crystal	space group	system	theory	remark	result
clean copper (111) surface	-	ordered monolayer of the thiol C18H38S (R-SH → RS* + ½ H2, R = octadecyl)	rev-vdW-DF2	this kind of calculation missed its lab check; without the metal adatoms that real thiolates bind	packing density with the lowest energy per molecule (out of 3.64, 4.55 and 5.21) 3.64 molecules/nm²
free-standing SnO2 in the rutile structure (P42/mnm, (101) slab, thickness = 6 cation layers)	-	NH substituted for O on both faces, 1 per face per 27 Å² cell	r2SCAN+rVV10	not checked against measurements; sensitive to the arrangement of H	magnitude of the difference between its faces' vacuum levels 0.00 eV; change in ionisation energy from the bare film (from the bulk band edge, mean of both faces) -0.98 eV
ZrSiO4 (zirconium silicate)	#141	diffusion of O-site Cl via O vacancies, path: the lowest for long-range travel, charge +3	PBEsol	not checked against measurements	migration barrier 3.15 eV; migration volume (positive if pressure raises the barrier) 3.0 Å³; slope of the migration barrier with tensile biaxial strain in the (001) plane -11 meV/%; slope of the migration barrier with tensile strain under uniaxial stress along [100] (minimum over orientations) -130 meV/%; slope of the migration barrier with tensile strain under uniaxial stress along [100] (maximum over orientations) 120 meV/%
bare Mo(110) surface	-	C atom (in C5H15N2Si; bonded to 3 H and N; C-N 1.47 Å; one of 2 alike) of reacted SiMe2(NMe2)2 (split into C5H15N2Si (on Mo) and CH3 (on Mo)), adsorption density 0.89 nm⁻²	r2SCAN+rVV10	other products may be lower	shortest bond length C-H 1.09 Å; longest bond length C-H 1.10 Å; height above the adsorbate-free surface's top heavy atom 3.0 Å
(101) surface of α-cristobalite SiO2 with a single-silanol density of 4.9 nm⁻²	-	etch step (*NH)2(*O)SiF + HCl(g) → (*NH)2SiClF + *OH (HCl breaking the Si-O back bond; NH in place of two of the site's O neighbours), simulation box with 1.63 nm² in-plane area	transition-state theory on rev-vdW-DF2//r2SCAN+rVV10	r2SCAN+rVV10 missed its lab check on barriers	log10 of the rate of crossing the barrier in s⁻¹ (from the gas at 1 Torr, per free site, 25 °C) -24.1; log10 of the rate of crossing the barrier in s⁻¹ (from the gas at 1 Torr, per free site, 250 °C) -12.8; log10 of the rate of crossing the barrier in s⁻¹ (from the gas at 1 Torr, per free site, 600 °C) -6.8; log10 of the rate constant of crossing the barrier in s⁻¹ (from the adsorbed state, 25 °C) -21.7; log10 of the rate constant of crossing the barrier in s⁻¹ (from the adsorbed state, 250 °C) -7.3; log10 of the rate constant of crossing the barrier in s⁻¹ (from the adsorbed state, 600 °C) 0.4
dissociative attachment process e + RuF2Cl → Cl + RuF2⁻ in the gas phase	-	-	CCSD(T)//ωB97X-D3(BJ)	not checked against measurements	thermochemical threshold energy at 0 K 0.34 eV
hexagonal La2O3	P-3m1	Al on La's site, charge -1, spin 1/2, about Cs symmetry, nucleus: La with 7 O at 2.34 to 2.77 Å, 4.09 Å from the atom with the most spin, mean of 2 alike	PBEsol on HSE06 geometries	the cell is far too small for this state	net spin on the atom (in its Voronoi cell) 0.006 electrons
dissociative attachment process e + GeH3Cl → H + GeH2Cl⁻ in the gas phase	-	-	ωB97M-V//ωB97X-D3(BJ)	not checked against measurements	thermochemical threshold energy at 0 K 1.14 eV